{"formula": "Y2ZnIn", "sg": "P4/mmm", "case": "+2.4% uniaxial strain along [001]", "xc": "DFT-PBEsol", "density of states N(E) averaged over approximately EF ± 0.2 eV [states/eV per atom]": 0.759, "average Fermi velocity [10⁵ m/s]": 3.116, "energy relative to the unstrained structure [meV/atom]": 1.851, "σ (uniaxial, tension positive) [GPa]": 1.100}
{"formula": "ScTiAl₄", "sg": "F4̄3m", "xc": "DFT-r2SCAN", "density of states N(E) averaged over approximately EF ± 0.2 eV [states/eV per atom]": 0.452}
{"formula": "Au3Ag", "sg": "I4/mmm", "xc": "optB86b-vdW", "density of states N(E) averaged over approximately EF ± 0.2 eV [states/eV per atom]": 0.277, "average Fermi velocity [10⁵ m/s]": 12.17}
{"formula": "LaMn₂AlGaC", "sg": "P4mm", "xc": "PBEsol+SOC", "density of states N(E) averaged over approximately EF ± 0.2 eV [states/eV per atom]": 0.515, "largest local magnetic moment (spin contribution) [μB]": 0.932, "largest single-atom μ_orb (magnitude) [μB]": 0.011}
{"formula": "TiTa₂W₃", "sg": "P4/mmm", "xc": "r²SCAN+SOC", "density of states N(E) averaged over approximately EF ± 0.2 eV [states/eV per atom]": 1.039}
{"formula": "Ag₄Pt₂GaGe", "sg": "P6̄m2", "case": "lattice parameters set to Mg₄Pt₂GaGe values", "xc": "r²SCAN+SOC", "density of states N(E) averaged over approximately EF ± 0.2 eV [states/eV per atom]": 0.413}
{"formula": "Y₂N", "sg": "I4₁/amd", "xc": "DFT-r2SCAN", "density of states N(E) averaged over approximately EF ± 0.2 eV [states/eV per atom]": 0.940}
{"formula": "WC-type molybdenum mononitride", "sg": "P6̄m2", "case": "[112̄0], [0001] shear strain component = +2.4%", "xc": "MS0", "density of states N(E) averaged over approximately EF ± 0.2 eV [states/eV per atom]": 0.530, "average Fermi velocity [10⁵ m/s]": 6.461, "energy relative to the unstrained structure [meV/atom]": 2.120, "stress in shear [GPa]": 2.937}
{"formula": "IrRh", "sg": "I4₁/amd", "xc": "DFT-PBEsol", "density of states N(E) averaged over approximately EF ± 0.2 eV [states/eV per atom]": 1.023, "average Fermi velocity [10⁵ m/s]": 5.274, "Drude plasma energy ħω_p averaged over directions [eV]": 8.736, "free-carrier plasma energy in the ab plane [eV]": 9.072, "Drude ħω_p (c-axis component) [eV]": 8.022, "orientation-averaged ρλ product [10⁻¹⁶ Ω m²]": 4.194}
{"formula": "Y₂ZnSb₄", "sg": "P4̄m2", "xc": "WC", "density of states N(E) averaged over approximately EF ± 0.2 eV [states/eV per atom]": 0.337}
{"formula": "Y₂AgGa", "sg": "P4/mmm", "xc": "MS2", "density of states N(E) averaged over approximately EF ± 0.2 eV [states/eV per atom]": 0.642, "average Fermi velocity [10⁵ m/s]": 3.884}
{"formula": "Rh₅InAl₄", "sg": "P4/mmm", "xc": "DFT (LDA)", "density of states N(E) averaged over approximately EF ± 0.2 eV [states/eV per atom]": 0.275}
{"formula": "Ta₂V₄CN₂", "sg": "C2", "case": "lattice parameters set to Ta₂Nb₄CN₂ values", "xc": "r²SCAN+SOC", "density of states N(E) averaged over approximately EF ± 0.2 eV [states/eV per atom]": 0.556}
{"formula": "PtAlSi", "sg": "F-43m", "xc": "DFT-PBEsol", "density of states N(E) averaged over approximately EF ± 0.2 eV [states/eV per atom]": 0.328, "average Fermi velocity [10⁵ m/s]": 9.283, "Voigt–Reuss–Hill shear modulus [GPa]": 39.82, "Young's modulus (Voigt–Reuss–Hill average) [GPa]": 110.3, "elastic stiffness coefficient c11 [GPa]": 193.4, "elastic stiffness coefficient c12 [GPa]": 142.2}
{"formula": "Mg₂Y₃In", "sg": "P3̄m1", "xc": "r²SCAN+SOC", "density of states N(E) averaged over approximately EF ± 0.2 eV [states/eV per atom]": 0.814}
{"formula": "bcc barium metal", "xc": "DFT-HSE06", "density of states N(E) averaged over approximately EF ± 0.2 eV [states/eV per atom]": 0.984, "average Fermi velocity [10⁵ m/s]": 4.757}